Formula; Case; Theory; Remark; Result
Mo(110): H2O2* → 2 OH*; -; harmonic transition-state theory on optB88-vdW//rev-vdW-DF2; "the same calculation in rev-vdW-DF2 missed its lab check on barriers; no saddle, as the path falls straight to the products; a reactant or product has no intact minimum"; log10 of the reverse rate constant in s⁻¹ at 300 °C, per site at unit coverages -24.0
the reaction SiI2CH3* → CH3* + SiI2* on Si-terminated C49-TiSi2(021) (axes a < c < b); -; harmonic transition-state theory on rev-vdW-DF2; "this method missed its lab check on barriers; an adsorbate has partly split; further bonds break past the saddle"; log10 of the reverse rate constant in s⁻¹ at 300 °C, per site at unit coverages -3.6
the reaction SiH2Cl2* → SiHCl2* + H* on Rh(211); -; harmonic transition-state theory on RPBE//rev-vdW-DF2; "it probably has a faster way to split; the saddle is mainly another motion than the bond's breaking; further bonds break past the saddle"; "log10 of the reverse rate constant in s⁻¹ at 300 °C, per site at unit coverages -4.5; log10 of the probability of reaction per surface impingement from the gas at 300 °C -6.8"
the reaction SiFI2* → SiI2* + F* on Si-terminated tetragonal MoSi2(112); -; harmonic transition-state theory on RPBE//rev-vdW-DF2; "a pose with a barely broken bond is lower; only an estimate, as no saddle converged"; log10 of the reverse rate constant in s⁻¹ at 300 °C, per site at unit coverages 4.8
reaction Ru(acac)3* + H* → Ru(acac)2* + Hacac* on Ru(0001); Hacac: acetylacetone (enol), acac: acetylacetonate; harmonic transition-state theory on rev-vdW-DF2; "this method missed its lab check on barriers; only an estimate, as no saddle converged"; log10 of the reverse rate constant in s⁻¹ at 300 °C, per site at unit coverages -4.4